Within DFT (PBEsol), Cd5ZnS4TeSe (space group Pm) is found to have a m<sub>e</sub>* of 0.08 m_e.
C<sub>14</sub>H<sub>12</sub>N<sub>2</sub>O<sub>4</sub> (space group P-1, No. 2) was studied in TASK (remark: doubtful), where its m<sub>e</sub>* equals 3.53 m_e.
Within DFT (r2SCAN), K<sub>2</sub>PdSe<sub>2</sub> (space group Cmc2<sub>1</sub>, No. 36) (in the K<sub>2</sub>PdS<sub>2</sub> lattice) is found to have a m<sub>e</sub>* of 0.67 m_e.
Within EV93, BaSr<sub>2</sub>Mg<sub>3</sub>O<sub>6</sub> (space group C2, No. 5) is found to have a m<sub>e</sub>* of 0.44 m_e.
Within HSE06+D3, ZrSe2O6 (space group P-3m1) (+3% biaxial strain in the (0001) plane, other dimensions held) (remark: doubtful: it relaxed to a cell whose proportions differ from the given one's by over 8%) is found to have a m<sub>e</sub>* of 0.86 m_e.
Within DFT (PBEsol), La2ScInO6 (space group P21/c) is found to have a m<sub>e</sub>* of 0.60 m_e.
NaAgF<sub>2</sub> (space group Pmma, No. 51) was studied in DFT (PBEsol), where its m<sub>e</sub>* equals 0.42 m_e.
Within DFT (r2SCAN), Sr2LaTaO6 (space group C2/m) is found to have a m<sub>e</sub>* of 0.80 m_e.
Within vdW-DF-cx, Au<sub>2</sub>MgSiSeTe<sub>3</sub> (space group P1, No. 1) is found to have a m<sub>e</sub>* of 0.69 m_e.
When WO3 (P21/c) is measured, the electron mass is 0.9 m_e (298 K, approximate value). hexagonal WO3 (space group P6/mmm) was studied in AM05, where its m<sub>e</sub>* equals 0.23 m_e.
W4SeTe7 (space group Pm) (+2.4% uniaxial strain along [100]) was studied in DFT (LDA), where its m<sub>e</sub>* equals 0.50 m_e.
C5H13Cl3N2Zn (space group P21) was studied in HSE06+D3, where its m<sub>e</sub>* equals 1.07 m_e.
Within HSEsol, CdPb<sub>4</sub>S<sub>5</sub> (space group I4/mmm, No. 139) is found to have a m<sub>e</sub>* of 0.25 m_e.
Within DFT (PBEsol), Cd<sub>2</sub>ZnSSe<sub>2</sub> (space group Cmc2<sub>1</sub>, No. 36) (-2.4% strain applied along the [100] axis) is found to have a m<sub>e</sub>* of 0.09 m_e.
C<sub>3</sub>H<sub>20</sub>N<sub>4</sub>O<sub>10</sub> (space group Fmm2, No. 42) (pressure: 4 GPa) was studied in PBEsol+D3, where its m<sub>e</sub>* equals 1.73 m_e.
Within r²SCAN+D3(BJ), C<sub>6</sub>H<sub>5</sub>BrN<sub>2</sub> (space group P-1, No. 2) (remark: doubtful) is found to have a m<sub>e</sub>* of 7.30 m_e.
Within DFT (PBEsol), Ba<sub>2</sub>ZnS<sub>3</sub> (space group Pnma, No. 62) ((001)-plane biaxial strain: +1.6%, cell clamped out of plane) is found to have a m<sub>e</sub>* of 0.57 m_e.
Within rev-vdW-DF2, CuNCO (space group P2<sub>1</sub>/m, No. 11) (-0.75% biaxial strain parallel to (001)) (remark: doubtful: it relaxed to a cell whose proportions differ from the given one's by over 8%) is found to have a m<sub>e</sub>* of 1.08 m_e.
Bi<sub>2</sub>AlS<sub>4</sub>I (space group C2/m, No. 12) was studied in BLYP (remark: doubtful), where its m<sub>e</sub>* equals 0.23 m_e.
Within TASK, CsMg<sub>2</sub>Cd<sub>2</sub>As<sub>3</sub> (space group Pmmm, No. 47) is found to have a m<sub>e</sub>* of 0.20 m_e.
Rb<sub>2</sub>PbBr<sub>2</sub>I<sub>2</sub> (space group I4/mmm, No. 139) was studied in DFT (r2SCAN), where its m<sub>e</sub>* equals 0.27 m_e.
Measurements on unstrained SrO (Fm-3m) find an electron mass of 0.77 m_e (polaron, Hall mobility). Within hybrid DFT (HSE06), rock-salt SrO (space group Fm-3m) (+3% biaxial strain in the (110) plane) is found to have a m<sub>e</sub>* of 0.51 m_e.
Within vdW-DF-C09, PbAg<sub>2</sub>GeO<sub>4</sub> (space group I222, No. 23) (pressure: 12 GPa) is found to have a m<sub>e</sub>* of 0.70 m_e.
In the lab, unstrained GaSe (phase not stated) shows an electron mass of 0.5 m_e (in the basal plane, indirect-gap conduction band minimum). Within HSE06+D3, gamma-gallium(II) selenide (space group R3m, No. 160) (+0.5% strain applied along the [11-20] axis) is found to have a m<sub>e</sub>* of 0.15 m_e.